Crystal; Space group; System; Theory; Remark; Result
NiAs-type ScTe; -; +2% uniaxial strain along [1-100]; HISS; doubtful; average Fermi velocity 5.002 10⁵ m/s
Ni9FeSn2; Immm; -; PBEsol; -; "electronic density of states near the Fermi level (within about 0.4 eV) 1.109 states/eV per atom; degree of spin polarisation around EF -20.54 %; polycrystalline shear modulus in the Voigt-Reuss-Hill approximation 72.16 GPa; Young's modulus (Voigt–Reuss–Hill average) 192.8 GPa; highest phonon frequency at q = 0 for the cell used in the calculation 273.9 cm⁻¹; maximum atom-resolved spin moment 2.820 Bohr magnetons"
Ti2MoAu; Ama2, #40; -; r2SCAN+SOC; doubtful: it includes the strain energy of another functional's geometry; formation energy from the elements -0.32 eV per atom
BaCaSn2O6; Imm2, #44; -; LDA; doubtful: it includes the strain energy of another functional's geometry; formation energy from the elements -2.55 eV per atom